DFT results

Q: What does r2SCAN meta-GGA give for a (150) slab of RuSi$_{2}$Y (space group Cmcm, no. 63)?
A: The surface energy is 1.46 J/m2.

Q: What does r2SCAN meta-GGA give for a (001) slab of AuMo$_{4}$N$_{2}$Pd (space group P2/m, no. 10)?
A: The surface energy is 1.28 J/m2.

Q: What does r2SCAN meta-GGA give for the (100) surface of Sc3Ge6SbTe12 (space group P-1) (remark: perhaps lowered by a distortion)?
A: The surface energy is 0.25 J/m2.

Task: estimate the r2SCAN meta-GGA result for a (213) slab of Ag$_{7}$Bi$_{8}$CsF$_{32}$ (space group I4/mmm, no. 139) (remark: perhaps lowered by a distortion).
Answer: surface energy 0.35 J/m2

Task: estimate the r2SCAN meta-GGA result for a (001) slab of CaN$_{2}$Ti (space group P4/nmm, no. 129).
Answer: surface energy 1.07 J/m2

Task: estimate the r2SCAN meta-GGA result for a (310) slab of Pd$_{5}$Tl$_{3}$ (space group Cmcm, no. 63).
Answer: surface energy 0.99 J/m2

Q: What does r²SCAN+rVV10 give for a (001) slab of B$_{4}$Li$_{3}$N$_{4}$ (space group Immm, no. 71)?
A: The surface energy is 0.72 J/m2.

Task: estimate the r2SCAN meta-GGA result for a (110) slab of Ag$_{4}$Ga$_{3}$Sc$_{8}$Sn (space group P4/mmm, no. 123).
Answer: surface energy 1.21 J/m2